Simulation summary

Cd$_2$SSe (P4/mmm) by r2SCAN meta-GGA → average volume per atom 22 Å³ per atom